Computed values

Q: What does r2SCAN with a full core hole give for an O atom (neighbours Zn at 1.92 Å (which has 4 O), Zn at 1.97 Å (4 O), Zn at 2.13 Å (4 O), In at 2.17 Å (6 O)) in reduced-density amorphous InGaZnO₄ (ρ = 5.24 g cm⁻³) (melt-quench model no. 5, without defects, 1 eV smearing, energy calibration from the experimental ZnO peak position) (remark: not checked against measurements; a learned potential made the glass)?
A: The σ_peak (O K-edge absorption, 1st of 2 peaks) is 1.19 Mb and the O K-edge absorption cross section at the 2nd of 2 peaks is 0.50 Mb.

Q: What does r2SCAN with a full core hole give for an O atom (of a hydroxyl; neighbours Ga at 1.85 Å (which has 4 O), In at 2.12 Å (6 O); H at 1.019 Å; 1.02 Å from the defect) at interstitial H (charge +1; as a hydroxyl; nearest metals Ga at 2.4 Å, Ga at 2.5 Å, In at 2.5 Å, Ga at 2.7 Å and Ga at 3.3 Å) in amorphous In-Ga oxide (In:Ga = 1:5) (1 eV broadening, energy scale calibrated to ZnO's measured peak) (remark: not checked against measurements; a learned potential made the glass)?
A: The σ_peak (O K-edge absorption, 1st of 3 peaks) is 0.62 Mb, the O K-edge absorption cross section at the 2nd of 3 peaks is 1.63 Mb and the O K-edge NEXAFS cross section at the 3rd of 3 maxima is 0.44 Mb.